DFT results

crystal  space group  case  theory  remark  result  experimental value
AlB2-type NbB2  -  ε = +1% along [0001], all other strain components zero  DFT (r2SCAN)  -  DOS near EF (about ±0.2 eV) 0.334 states/eV per atom; mean Fermi speed 8.472 10⁵ m/s; free-carrier plasma energy averaged over all directions 8.655 eV; ħω_p,ab 8.575 eV; intraband plasma frequency ωp (E ∥ c) 8.812 eV; mean ρ0 × λ over crystal directions 5.997 10⁻¹⁶ Ω m²  -
NaCl-type LaS  -  (001) plane strained biaxially by +1%  PBE+D3(BJ)  -  DOS near EF (about ±0.2 eV) 0.580 states/eV per atom; mean Fermi speed 6.820 10⁵ m/s; ΔE vs. the undeformed cell 3.238 meV/atom; average in-plane normal stress (+ tensile, − compressive) 2.223 GPa  -
TiN  Fm-3m  at the lattice parameters of HfN  DFT-PBEsol  -  DOS near EF (about ±0.2 eV) 0.545 states/eV per atom; mean Fermi speed 5.802 10⁵ m/s; free-carrier plasma energy averaged over all directions 6.591 eV; mean ρ0 × λ over crystal directions 6.796 10⁻¹⁶ Ω m²  unstrained TiN (Fm-3m): plasma energy 7 eV
Ti2CuAl  I4/mmm  -  DFT (r2SCAN)  -  DOS near EF (about ±0.2 eV) 1.094 states/eV per atom; mean Fermi speed 3.327 10⁵ m/s; free-carrier plasma energy averaged over all directions 5.119 eV; ħω_p,ab 5.437 eV; intraband plasma frequency ωp (E ∥ c) 4.413 eV; mean ρ0 × λ over crystal directions 7.314 10⁻¹⁶ Ω m²  -
NiAs-type NiSb  -  -  WC  -  DOS near EF (about ±0.2 eV) 0.514 states/eV per atom  -
LaAgPb2  P4/nmm  -  DFT (r2SCAN)  -  DOS near EF (about ±0.2 eV) 0.498 states/eV per atom  -
LaAuGe  P6_3mc  uniaxial strain ε = -0.8% along [0001]  DFT (r2SCAN)  doubtful  DOS near EF (about ±0.2 eV) 0.168 states/eV per atom  -
Al2Cu  P-3m1  -  SCAN  -  DOS near EF (about ±0.2 eV) 0.255 states/eV per atom; mean Fermi speed 9.695 10⁵ m/s  -
TiWC  P3m1  -  DFT (r2SCAN)  -  DOS near EF (about ±0.2 eV) 0.243 states/eV per atom; mean Fermi speed 2.333 10⁵ m/s; GH 131.4 GPa; Young's modulus (Voigt–Reuss–Hill average) 337.0 GPa; elastic constant C11 473.1 GPa; elastic constant C12 173.7 GPa  -
Y2C  R-3m  uniaxial strain ε = +1.5% along [0001]  DFT-PBEsol  -  DOS near EF (about ±0.2 eV) 0.919 states/eV per atom; mean Fermi speed 2.362 10⁵ m/s; free-carrier plasma energy averaged over all directions 2.622 eV; ħω_p,ab 2.974 eV; mean ρ0 × λ over crystal directions 17.69 10⁻¹⁶ Ω m²; ρλ figure of merit for basal-plane transport 14.03 10⁻¹⁶ Ω m²  -
W3Re2  R-3m  -  DFT-PBE  -  DOS near EF (about ±0.2 eV) 0.699 states/eV per atom  -
GaAlAs2  R-3m  -  LAK  -  DOS near EF (about ±0.2 eV) 0.464 states/eV per atom; mean Fermi speed 7.239 10⁵ m/s  -